{"compound": "dried amorphous SiO2, with strained, exposed Si and 1.4 free OH per nm²", "system": "C atom (in C2H5S; bonded to 2 H, C and S) of reacted EtSH (split into C2H5S (on Si) and H (on O)), coverage 0.69 per nm²", "method": "r2SCAN ΔSCF on r2SCAN+rVV10 geometries", "remark": "not checked against measurements; one small patch, and a learned potential made the glass; the surface is metastable, as it has a lower form; other products may be lower", "core-level C 1s binding-energy shift (relative to C bonded to 2 H, C and S in gaseous EtSH) [eV]": -0.69, "initial-state part of the C 1s shift (relative to C bonded to 2 H, C and S in gaseous EtSH) [eV]": 0.29, "final-state (screening) part of the C 1s shift (relative to C bonded to 2 H, C and S in gaseous EtSH) [eV]": -0.98}
{"compound": "pristine ruthenium (0001) substrate", "system": "C atom (in C10H9Ru; bonded to H, 2 C and Ru; one of 7 alike) of the adsorbed product of the step RuCp2 → C10H9Ru* + H* (RuCp2 dissociates at a C-H bond of a ring), 0.99 nm⁻² coverage", "method": "RPBE ΔSCF on r2SCAN+rVV10 geometries", "remark": "not checked against measurements; the product may have lower forms; the hole is probably overscreened in this small cell; a charge-transfer final state, so the main line may lie higher", "work-function-corrected C 1s BE shift (adsorbate-free surface Φ added) relative to C bonded to H, 2 C and Ru in gas-phase Ru(C5H5)2 [eV]": -0.26}